Within DFT-PBEsol, a neutral Zn antisite on the Co site in SnZnCoO4 (space group Imma) (supercell of 28 atoms) is found to have an average nearest-neighbor outward relaxation at the defect site of 0.019 Å and a maximum host-atom displacement of 0.025 Å. Within DFT-r2SCAN, a neutral Ga antisite on the Sb site (site 3 of 6) in Ga5In3P2Sb6 (space group Pmm2) (supercell of 32 atoms) is found to have an average nearest-neighbor outward relaxation at the defect site of -0.137 Å and a maximum host-atom displacement of 0.148 Å. A neutral O vacancy in HgB2SnO6 (space group R-3) (40-atom cell) was studied in DFT-r2SCAN, where its average nearest-neighbor outward relaxation at the defect site equals -0.145 Å and its maximum host-atom displacement equals 0.376 Å. A neutral Pd vacancy (site 2 of 4) in Pd9Cu2Bi (space group P4/mmm) (24-atom cell) was studied in DFT-r2SCAN, where its average nearest-neighbor outward relaxation at the defect site equals -0.053 Å and its maximum host-atom displacement equals 0.124 Å. A neutral Ag antisite on the Pt site in AgPt4Ca (space group F-43m) (supercell of 24 atoms) was studied in DFT-r2SCAN, where its average nearest-neighbor outward relaxation at the defect site equals 0.041 Å and its maximum host-atom displacement equals 0.067 Å. A neutral Ti antisite on the Ge site in PtTi6Ge2 (space group P-62m) (supercell of 27 atoms) was studied in DFT-r2SCAN, where its average nearest-neighbor outward relaxation at the defect site equals 0.065 Å and its maximum host-atom displacement equals 0.157 Å. A neutral Ni vacancy defect (next to 4 Ni and 6 Si) in Ni7PdGe2Si6 (space group Pm) (supercell of 32 atoms) was studied in DFT-r2SCAN, where its average nearest-neighbor outward relaxation at the defect site equals -0.036 Å and its maximum host-atom displacement equals 0.177 Å. Within DFT-r2SCAN, a neutral Ti antisite on the Zr site (site 1 of 2) in MoZr2Ti2C5 (space group R3m) (supercell of 40 atoms) is found to have an average nearest-neighbor outward relaxation at the defect site of -0.076 Å and a maximum host-atom displacement of 0.146 Å. A neutral Sc antisite on the In site in InCoIrSc (space group F-43m) (supercell of 32 atoms) was studied in DFT-r2SCAN, where its average nearest-neighbor outward relaxation at the defect site equals -0.044 Å and its maximum host-atom displacement equals 0.053 Å. Within DFT-r2SCAN, a neutral Cu vacancy defect in In3CuAg4 (space group P3m1) (supercell of 32 atoms) is found to have an average nearest-neighbor outward relaxation at the defect site of -0.054 Å. Within DFT-r2SCAN, a neutral N vacancy defect (4-fold site) in Zr5N5O2 (space group C2/m) (supercell of 36 atoms) is found to have an average nearest-neighbor outward relaxation at the defect site of 0.085 Å and a maximum host-atom displacement of 0.090 Å. Within DFT-r2SCAN, a neutral Co antisite on the Nb site (next to 12 Co, 3 Nb and 1 Ta) in Co8Nb3Ta (space group P3m1) (supercell of 36 atoms) is found to have an average nearest-neighbor outward relaxation at the defect site of -0.045 Å and a maximum host-atom displacement of 0.152 Å. Within DFT-PBEsol, a neutral Sr vacancy in SrHgO2 (space group R-3m) (28-atom cell) is found to have an average nearest-neighbor outward relaxation at the defect site of 0.349 Å and a maximum host-atom displacement of 0.352 Å. A neutral Ta vacancy in TaW5Mo2 (space group I4/mmm) (32-atom cell) was studied in DFT-r2SCAN, where its average nearest-neighbor outward relaxation at the defect site equals -0.048 Å and its maximum host-atom displacement equals 0.048 Å. A neutral In vacancy (site 2 of 4) in ZnIn5Te8 (space group C2) (28-atom cell) was studied in DFT-r2SCAN, where its average nearest-neighbor outward relaxation at the defect site equals -0.272 Å and its maximum host-atom displacement equals 0.379 Å. A neutral Fe antisite on the Pt site (next to 4 Fe, 4 Ni and 4 Pt) in Ni3Pt4Fe (space group P4mm) (supercell of 32 atoms) was studied in DFT-r2SCAN, where its average nearest-neighbor outward relaxation at the defect site equals -0.052 Å and its maximum host-atom displacement equals 0.122 Å. Within DFT-r2SCAN, a neutral Ni antisite on the Cu site in CuNiYLa (space group Amm2) (supercell of 24 atoms) is found to have an average nearest-neighbor outward relaxation at the defect site of -0.030 Å and a maximum host-atom displacement of 0.071 Å. Within DFT-PBEsol, a neutral Sr antisite on the Mn site in MnSr2S2F2 (space group P-4m2) (supercell of 28 atoms) is found to have an average nearest-neighbor outward relaxation at the defect site of 0.318 Å and a maximum host-atom displacement of 0.356 Å. A neutral La antisite on the Ag site in AgLaBaS3 (space group C2/m) (supercell of 36 atoms) was studied in DFT-r2SCAN, where its average nearest-neighbor outward relaxation at the defect site equals 0.090 Å and its maximum host-atom displacement equals 0.807 Å. Within DFT-r2SCAN, a neutral V vacancy in SrV2O5 (space group P21/m) (32-atom cell) (remark: doubtful: a label or description may not fit the structure that was computed) is found to have an average nearest-neighbor outward relaxation at the defect site of 1.185 Å. Within DFT-r2SCAN, a neutral Si vacancy (12-fold site) in Mn6B2Si (space group Immm) (36-atom cell) is found to have an average nearest-neighbor outward relaxation at the defect site of -0.026 Å and a maximum host-atom displacement of 0.109 Å. Within DFT-r2SCAN, a neutral B antisite on the C site in LaB2C (space group R-3m) (supercell of 48 atoms) is found to have an average nearest-neighbor outward relaxation at the defect site of 0.100 Å and a maximum host-atom displacement of 0.100 Å. Within DFT-r2SCAN, a neutral Se vacancy defect (site 5 of 7) in HgCd7Se7Te (space group P3m1) (supercell of 48 atoms) is found to have an average nearest-neighbor outward relaxation at the defect site of -0.457 Å and a maximum host-atom displacement of 0.856 Å. A neutral Ni antisite on the Cu site in CuNi2Ti (space group P4/mmm) (supercell of 32 atoms) was studied in DFT-r2SCAN, where its average nearest-neighbor outward relaxation at the defect site equals -0.004 Å and its maximum host-atom displacement equals 0.070 Å. Within r2SCAN+D3(BJ), a neutral In vacancy defect (site 3 of 4) in Ga2In4Se5S (space group P3m1) (supercell of 36 atoms) is found to have an average nearest-neighbor outward relaxation at the defect site of -0.787 Å and a maximum host-atom displacement of 1.352 Å. A neutral Mo vacancy defect (site 1 of 6) in Mo14TaZr (space group Cmmm) (supercell of 32 atoms) was studied in DFT-r2SCAN, where its average nearest-neighbor outward relaxation at the defect site equals -0.024 Å and its maximum host-atom displacement equals 0.042 Å. A neutral Ti vacancy defect (next to 1 Ti, 12 Zn and 3 Zr) in Zn8Ti3Zr (space group P3m1) (supercell of 36 atoms) was studied in DFT-r2SCAN, where its average nearest-neighbor outward relaxation at the defect site equals 0.004 Å and its maximum host-atom displacement equals 0.091 Å. Within DFT-r2SCAN, a neutral I vacancy defect (site 3 of 3) in LiNa4I5 (space group Immm) (supercell of 50 atoms) is found to have an average nearest-neighbor outward relaxation at the defect site of -0.107 Å and a maximum host-atom displacement of 0.160 Å. A neutral Al vacancy (site 2 of 3) in InAl3AsSb3 (space group P1) (32-atom cell) was studied in DFT-r2SCAN, where its average nearest-neighbor outward relaxation at the defect site equals -0.147 Å and its maximum host-atom displacement equals 0.537 Å. A neutral O vacancy in Ba7Bi3O2 (space group I4/mmm) (24-atom cell) was studied in DFT-r2SCAN, where its average nearest-neighbor outward relaxation at the defect site equals 0.095 Å and its maximum host-atom displacement equals 0.194 Å. A neutral C vacancy defect in ZnFeY2C (space group P4/mmm) (supercell of 30 atoms) was studied in DFT-r2SCAN (remark: doubtful), where its average nearest-neighbor outward relaxation at the defect site equals -0.091 Å and its maximum host-atom displacement equals 0.104 Å. Within DFT-PBEsol, a neutral Ge-on-Hf antisite in HfGe2 (space group Cmcm) (30-atom cell) is found to have an average nearest-neighbor outward relaxation at the defect site of 0.011 Å and a maximum host-atom displacement of 0.078 Å.